First-principles data

hexagonal SnIrZr (P-62c) / DFT (LDA) / heat of formation -0.79 eV atom⁻¹
TeI4 (I41/amd) / r2SCAN+D3 / heat of formation -0.12 eV atom⁻¹ [expt.: TeI4 (phase not stated): formation enthalpy -45.18 kJ/mol (298.15 K, vapour pressure)]